Calculated properties

DFT-r2SCAN predicts that a pair made of substitutional Lu on the Hf site and substitutional Si on the Hf site (Lu_{Hf}–Si_{Hf}) in monoclinic hafnia (P2_1/c) (defect charge of -1) has a Bader charge on a single O atom at 4.3 Å from the defect centre of -1.30 e, a Bader charge on a single Hf atom at 4.3 Å from the defect centre of 2.66 e, a Bader charge on a single Hf atom at 4.5 Å from the defect centre of 2.65 e and a Bader charge on a single Hf atom at 4.9 Å from the defect centre of 2.66 e. PBEsol (partly with r2SCAN force constants) + T-matrix and Boltzmann transport gives substitutional Zr on the In site (Zr_{In}) in indium gallium zinc oxide (R3m) (ordered model, q = +1, n_def = 1×10²⁰ cm⁻³, without phonon-carrier scattering) (remark: the same calculation in r2SCAN missed its lab check on dopants that give free carriers; the defect's scattering is probably a little low; the change in the bonds probably reaches beyond the atoms calculated; the real, disordered material conducts heat much less well) a mode-averaged phonon-defect scattering rate at ν = 0.5 THz of 0.0039 ns⁻¹, a mode-averaged phonon-defect scattering rate at ν = 1 THz of 0.063 ns⁻¹, a mode-averaged phonon-defect scattering rate at ν = 1.5 THz of 0.36 ns⁻¹ and a mode-averaged phonon-defect scattering rate at ν = 3 THz of 16 ns⁻¹. r2SCAN+rVV10 gives the band of the antisymmetric deformation of CH3 bonded to Ru and Si (mixed with the antisymmetric deformation of CH3 bonded to Si; the higher in wavenumber of 2 such; 2 modes per cell) at the reacting site before the step Cl* + SiMe3* → SiMe3Cl (earlier: SiMe3Cl dissociates at its bond to Cl) on bare (0001)-oriented Ru (1.0 nm² per periodic cell) (remark: not checked against measurements) an integrated IR absorption intensity per cell, polarised along the surface normal of 0.1 km/mol. r2SCAN molecular dynamics gives the recoil ejection of O from the surface of fluorinated cubic bixbyite In2O3(111) with 3.4 bridging F/nm² (kick 25° from the outward normal at a random open azimuth to the O atom with 3 O-In bonds to the surface, 0.63 Å below the highest atom, 1.78 nm² cell at 0 K, single trajectory after a 7.707 eV recoil) a ΔE_pot(t = 6.69 fs) of 1.16 eV, a ΔE_pot(t = 13.16 fs) of 2.98 eV, a ΔE_pot(t = 21.05 fs) of 4.47 eV, a ΔE_pot(t = 32.16 fs) of 5.25 eV, a ΔE_pot(t = 47.5 fs) of 5.92 eV and a ΔE_pot(t = 67.94 fs) of 6.18 eV. r2SCAN+rVV10//rev-vdW-DF2 gives the reaction CNH* → NH* + C* on Al/Co-terminated CoAl(110) (remark: not checked against measurements; the slab's lower magnetic state isn't used) a surface reaction energy ΔE, each adsorbate in its own cell of -0.46 eV. DD-PBE0 on HSE06 geometries gives a pair made of substitutional Y on the Zr site and a H interstitial (Y_{Zr}–H_{i}) in HZO (Pc) (polar orthorhombic phase, Hf and Zr in alternate (001) planes, charge -1, spin 1/2, about C1 symmetry, nucleus: Zr with 7 O at 2.05 to 2.25 Å, 3.53 Å from the atom with the most spin) (remark: this charge is never the stable one) an atomic spin population (Voronoi partitioning) of 0.019 electrons. r2SCAN+rVV10//rev-vdW-DF2 gives the reaction Ti(CH3)Cl3(g) + 33/8 SiH2I2(g) → TiSi2(s) + 1/4 SiI3CH3(g) + 15/8 SiI4(g) + 9/4 H2(g) + 3/4 CH4(g) + 3 HCl(g) (remark: this method missed its lab check, putting depositions too far uphill) an E_elec(products) − E_elec(reactants) of 1.24 eV, a free energy of reaction, ΔG_r, at 200 °C and a partial pressure of 1 bar for each gas of 0.08 eV, a free energy of reaction, ΔG_r, at 300 °C and a partial pressure of 1 bar for each gas of -0.16 eV and a free energy of reaction, ΔG_r, at 400 °C and a partial pressure of 1 bar for each gas of -0.40 eV. DFT-HSE06 gives a pair made of a substitutional Si atom and a F interstitial (Si_{Ge}–F_{i}) in diamond-cubic germanium (at the measured lattice, charge +1, C1 symmetry, local vibrational mode: the 2nd highest of 4, an asymmetric Ge-Si-Ge stretch) a harmonic vibrational frequency (64-site supercell, single k-point) of 422 1/cm. rev-vdW-DF2 gives the reaction Cu(Me-amd)* → Cu* + Me-amd* on Al-terminated θ-CuAl2(001) precovered with 16.4 H per nm² (1.46 nm² cell, Me-amd: N,N'-dimethylacetamidinate) (remark: this method missed its lab check on clean surfaces' barriers; the surface itself rearranges; the layer rearranges into a higher form than its reference, and a lower one may exist; an adsorbed state may be short-lived; it may split as it lands; the saddle has no imaginary mode on a rigid slab; the search may have missed a lower arrangement of the layer; may include a further rebuilding of the surface) a reaction barrier measured from the adsorbed reactant of 0.31 eV. rev-vdW-DF2//r2SCAN+rVV10 predicts that atomic N adsorbed on β-Si3N4(0001) with 6.0 Cl and 6.0 NH per nm² (coverage 0.67 per nm², reacted: NCl (with Cl from the surface, on Si)) (remark: not checked against measurements; other products may be lower) has a reactive adsorption energy E_ads vs. gas-phase adsorbate (more negative = stronger binding) of -2.05 eV. r2SCAN+rVV10 predicts that a Zn atom (in C2H5Zn; bonded to C, and to N of the surface) of the adsorbed product of the step ZnEt2 → ZnEt* + Et* on clean AlN(10-10) surface (adsorption density 1.08 nm⁻²) (remark: the product may have lower forms) has an interatomic distance between bonded Zn and C atoms of 1.93 angstrom, a zinc–nitrogen bond distance to the surface of 1.87 angstrom and a z − z(top heavy atom of the adsorbate-free surface) of 1.7 angstrom. r2SCAN + one-dimensional multiphonon theory with HSE06 coupling predicts that a pair made of substitutional S on the O site and a H interstitial (S_{O}–H_{i}) in α-quartz silicon dioxide (P3_221) (total magnetic moment 1 μB for q = 0 and 0 μB for q = -1, metastable configuration at q = -1) (remark: one charge is never the lowest (negative U); the carrier moves to other atoms on the way, and a lower barrier may exist; one vibration describes it poorly; other routes probably dominate; such values missed their lab check badly, and real capture can be far faster) has a direct multiphonon hole capture cross-section at 300 K, charge state -1 of 1.2e-19 cm². LAK on r2SCAN geometries predicts that a Zn atom (bonded to 4 O; 2.83 Å from the defect) at an O vacancy with one H 3.6 Å away (charge -1; as H on metal; the missing O was bonded to 3 In and 1 Ga; the metals nearest to the vacant site are Zn at 1.5 Å, Ga at 1.6 Å, In at 2.5 Å, Zn at 2.8 Å and Zn at 3.5 Å) in amorphous InGaZnO_x (In/Ga/Zn molar ratio 3/1/2) (remark: such values missed their lab check; a learned potential made the glass; it may ionize in a larger cell; metals trap two of the electrons, and in HSE06 such forms are almost never as stable as charge +1) has a ⁶⁷Zn quadrupole coupling constant (C_Q) of 14.4 MHz. DFT-r2SCAN predicts that an O atom (bonded to 2 In and 1 Zn; 3.58 Å from the defect) at interstitial H (charge -1; as H on metal; nearest metals Zn at 1.7 Å, Zn at 2.0 Å, In at 2.0 Å, In at 2.8 Å and Zn at 3.3 Å) in amorphous In-Zn oxide (In:Zn = 1:2) (remark: such values missed their lab check; a learned potential made the glass; it may ionize in a larger cell; usually not the lowest form at this charge) has a C_Q(¹⁷O) of 4.46 MHz and an electric field gradient asymmetry parameter of 0.21. rev-vdW-DF2 gives Si2H6 on Br/Mo(110) at an Br precoverage of 3.6 atoms/nm² (slab cell with a surface area of 1.12 nm²) (remark: an adsorbate has partly split; it may split as it lands) a Bader net charge Q_ads of -0.97 e and a ΔWF on adsorption of 0.03 eV. ωB97M-V//ωB97X-D3(BJ) predicts that the gas-phase oxidative addition CuCp + SiH2Cl2 → Cu(SiH2Cl)CpCl has a quantum tunnelling correction factor at 100 °C from the Eckart model for the highest transition state of 1, a quantum tunnelling correction factor at 200 °C from the Eckart model for the highest transition state of 1, a quantum tunnelling correction factor at 300 °C from the Eckart model for the highest transition state of 1 and a quantum tunnelling correction factor at 400 °C from the Eckart model for the highest transition state of 1. TASK on r2SCAN geometries predicts that anatase TiO2 (I41/amd) with W on 3.12% of the Ti sites (9.1×10²⁰ cm⁻³) (periodic array of neutral dopants, at the undoped r2SCAN lattice, no spin-orbit coupling) (remark: not checked against measurements) has a number of free electrons per dopant atom of 2. DFT-r2SCAN predicts that a Zn atom (bonded to 5 O; 3.12 Å from the defect) at interstitial H (charge -1; as a hydroxyl; nearest metals Ga at 2.4 Å, Zn at 2.7 Å, Ga at 2.7 Å, Ga at 3.0 Å and Zn at 3.1 Å) in amorphous Ga-Zn oxide (Ga:Zn = 2:1) (remark: such values missed their lab check; a learned potential made the glass; metals trap two of the electrons) has a ⁶⁷Zn quadrupole coupling constant (C_Q) of 15.1 MHz and an electric field gradient asymmetry parameter of 0.12. PBE0-D3(BJ)/SMD//B3LYP-D4 predicts that the aqueous cleavage of the Zr-O bond of ZrF3-OZr(OH)3 (a cluster model of ZrO2) by HF with H3O⁺ (3 further explicit waters, etchant at 1 mol/L, its parts already together, an alternative to the lowest path found, a path on which the metal first binds the new group) (remark: this method missed its lab check; the metal has fewer neighbors than in many solids, so may react far more easily than its film; the metal may hold too few waters; ωB97M-V's barriers on metals are below measured ones; forms with a further bridge, which can be much lower, were left out) has a Δ‡G at 25 °C (greatest increase from the reactants or any preceding local minimum) of 43.5 kJ mol⁻¹. DFT-r2SCAN predicts that substitutional Hf on the Nb site (Hf_{Nb}) in niobium trialuminide (I4/mmm) (chemical potentials bounded by the elemental phases or spontaneous vacancy formation, competing compounds not considered) (remark: not checked against measurements) has a defect formation energy of dissolved Hf, Nb-rich chemical potentials, bulk Hf reference of 0.43 eV and a defect formation energy of dissolved Hf, Al-rich chemical potentials, bulk Hf reference of -1.49 eV. DFT (LDA) gives rock-salt Zn0.67Mg0.33O with 8.33% La substitution and 4.17% compensating cation vacancies (both per cation site) (zero external stress, random alloy modelled by one Zn26Mg16La4O48 SQS) (remark: the same calculation in r2SCAN+rVV10 missed its lab check; a harder search found a lower structure) an energy relative to the wurtzite phase of 46.3 meV per formula unit. DFT-r2SCAN gives Zn2SnO4 (P4122):Si_Sn 25%, 3.1×10²¹ cm⁻³ (regularly spaced neutral dopants, constrained to the pristine r2SCAN cell, no SO coupling) (remark: not checked against measurements) a change in energy with doping of the lowest level arising from valence band edge splitting of -0.016 eV, a Bloch spectral weight of the lowest level of the split VBM of 29 %, a doping-induced shift of the second-lowest sublevel of the split valence band edge of 0.068 eV, a spectral weight of the second-lowest sublevel of the split valence band edge of 44 %, a ΔE_VB of the third-lowest split valence band edge level on doping of 0.256 eV and a share of spectral weight in the third-lowest sublevel of the split VBM of 19 %. HISS gives an O dangling bond (backed by one Ge) near the interface of GeO2 on Ge(111) (5.3 Å into the amorphous GeO2 from interface 2, Fermi level at the VBM of Ge, against H2 molecules) (remark: one site in one model; not checked against measurements) a defect formation energy from the H-passivated site, charge state 0 of 3.19 eV and a defect formation energy from the H-passivated site, charge state -1 of 2.94 eV. HSE06-D3(BJ) on r2SCAN+rVV10 geometries gives a bilayer of GaSe-type GaInS2 (S-In-Ga-S from the bottom) on ZrS2 in AbC BaaB stacking (site letters run upward, cations lowercase and anions uppercase, layers constrained to equal in-plane lattice constants) (remark: not checked against measurements) an out-of-plane potential difference (top minus bottom, in vacuum) of 409.4 mV. DFT-r2SCAN gives an O atom (bonded to 3 Ga at 1.86 to 1.90 Å) in amorphous GaZnO_x (Ga/Zn = 5/1) (non-defective cell, melt-quench realization 6) (remark: such values missed their lab check; a learned potential made the glass) a C_Q(¹⁷O) of 5.72 MHz and an electric field gradient asymmetry parameter of 0.39. HISS gives a pair made of substitutional Zr on the Ga site and an O-site vacancy (Zr_{Ga}–V_{O}) in beta-gallium(III) oxide (Ga site with 6 O neighbours at a mean 2.00 Å and O site with 3 Ga neighbours at a mean 1.87 Å, magnetic moment 0 μ_B at q = +1 and 1 μ_B at q = 0) (remark: the pair isn't bound at some charges; the host also self-traps holes; such values missed their lab check) a vertical luminescence energy for valence-band hole capture, initial defect charge 0 of 3.50 eV. DFT (LDA) gives t-HfO2 (space group P42/nmc) with 3.12% Ca on cation sites, 1.56% compensating V_O and 3.12% uncompensated V_O, each per O site (zero external stress, random alloy modelled by one Hf31CaO61 SQS) (remark: not checked against measurements; the tetragonal cell is distorted, and is tetragonal only on average) a calculated band gap (counting any defect levels) of 0.91 eV. r2SCAN+rVV10//PBE0-D3(BJ) gives the gas-phase reaction CH3CH2NCH2 → C2H5 + CH2N a reaction enthalpy at 298 K of 274.1 kJ mol⁻¹. optB88-vdW//rev-vdW-DF2 predicts that I* on Si-terminated PtSi(011), axes b < a < c, pre-covered by 3.8 CH3*/nm² (slab cell with a surface area of 1.58 nm²) (remark: the same calculation in rev-vdW-DF2 missed its lab check on clean surfaces) has an adsorption energy ΔE_ads (exothermic negative) of -2.84 eV and a change in adsorbate binding energy from the clean surface (positive = weakened, negative = strengthened) of -0.12 eV. DFT-HSE06 predicts that a pair made of substitutional S on the C site and a H interstitial (S_{C}–H_{i}) in 4H-silicon carbide (P6_3mc) (at a cubic (k) C lattice site, total spin moment 0 μB in the +3 charge state and 1 μB in the +2 charge state) (remark: a lower electronic state was found; it has rearranged away from the named sites; one charge is never the lowest (negative U); the pair isn't bound at some charges; one vibration describes it poorly; such values missed their lab check) has a Huang–Rhys factor in charge state +3, starting from the geometry of charge state +2 of 19, an effective phonon energy ħΩ in charge state +3, along the +3/+2 configuration coordinate of 140 meV and an effective phonon energy ħΩ in charge state +2, along the +3/+2 configuration coordinate of 82 meV. HSE06-D3(BJ)//r2SCAN+rVV10 predicts that the reaction Co(NH3)2* + 2 Cl* → CoCl2(NH3)2(g) at the added Co atom (originally bonded to 4 Cl) on CoCl2(10-14) with a single extra CoCl2 formula unit (1.49 nm² slab cell) (remark: not checked against measurements; another spin state is close in energy) has an etch product desorption energy of 1.71 eV. DFT-r2SCAN gives an O atom (bonded to 1 In and 2 Ga; 2.66 Å from the defect) at interstitial H (charge -1; as H on metal; nearest metals Ga at 1.5 Å, In at 2.2 Å, Ga at 2.7 Å, Ga at 3.1 Å and Ga at 3.2 Å) in amorphous InGaO_x (In/Ga = 1/5) (remark: such values missed their lab check; a learned potential made the glass; usually not the lowest form at this charge) a C_Q(¹⁷O) of 4.69 MHz and an electric field gradient asymmetry parameter of 0.28.